Computed values

We ran r2SCAN on hexagonal NaW2N3 (P6_3/mmc, no. 194) and found that its volume is 10.5 Å³/atom. We ran PBEsol on triclinic MgAl2Si10O24 (P1, no. 1) and found that its net moment is 0.00 μB/atom. We ran HSE06 on monoclinic TlY2BiO7 (P2_1/c, no. 14) and found that its calculated least direct gap is 2.05 eV. When orthorhombic BaSiO3 (barium metasilicate) (Pnma, no. 62) is calculated with HSE06, the calculated least direct gap is 5.38 eV and the calculated band gap with spin-orbit coupling is 5.32 eV.